Relaxed structures from a DFT study of the gas-phase ligand exchange ZnCl2 + Al(N(CH3)2)3 → Zn(N(CH3)2)Cl + Al(N(CH3)2)2Cl

They can include metastable forms and fragments. Learned potentials proposed many of the starting structures.

The products' complex (1 Al, 6 C, 2 Cl, 18 H, 3 N and 1 Zn atoms, singlet), relaxed in ωB97X-D3(BJ):
31
pbc="F F F"
Zn 0.798 -0.309 1.835
Cl 0.819 -0.373 3.962
Cl 1.203 -0.312 -2.64
Al 0.179 -0.035 -0.794
C -0.869 -2.411 0.505
H -0.742 -3.138 1.326
H -1.738 -1.781 0.731
H -1.089 -2.972 -0.421
N 0.34 -1.59 0.343
C 1.489 -2.467 0.053
H 1.324 -3.036 -0.877
H 2.408 -1.881 -0.087
H 1.657 -3.185 0.875
C 2.648 1.126 0.155
H 2.863 1.73 -0.743
H 3.053 0.121 -0.029
H 3.189 1.568 1.01
N 1.198 1.073 0.417
C 0.695 2.436 0.639
H 1.208 2.909 1.495
H 0.862 3.066 -0.253
H -0.382 2.424 0.845
C -2.337 0.748 0.27
H -3.239 0.102 0.293
H -1.781 0.545 1.205
H -2.693 1.796 0.337
N -1.521 0.515 -0.899
C -2.236 0.777 -2.13
H -1.589 0.592 -3
H -3.132 0.131 -2.233
H -2.586 1.828 -2.189
